Compound  Space group  System  Functional  Remark  Result
WTa4  I4/m, no. 87  neutral W vacancy  r2SCAN  -  E_vac (most electronegative element) 3.12 eV; change in total cell magnetization due to one vacancy 0.00 μB
Cd2GeSe4 (101) surface  I-42m, no. 121  -  the study of adsorption in HSE06 (starting from r2SCAN's structures)  -  H adsorption energy (HSE06) 0.99 eV
Ir2BaSi2 (110) surface  P2_1/c, no. 14  -  r2SCAN  on (110), next to Ir  energy barrier for CH4 dissociation from the molecularly adsorbed state (r²SCAN) 0.78 eV; CH4 dissociation barrier starting from the gas-phase molecule at the r2SCAN level 0.644 eV; ETS for CH4 dissociation in r2SCAN 0.64 eV
SrNbO3  Pnma  -  r2SCAN  -  Wulff shape elongation 1; equilibrium morphology flatness 1.04; proportion of the equilibrium particle surface occupied by the dominant facet type 16 %; mean surface energy of the equilibrium morphology 1.415 J m⁻²; energy of formation of a 5 nm nanocrystal -2.951 eV atom⁻¹; sphericity of the Wulff shape 0.96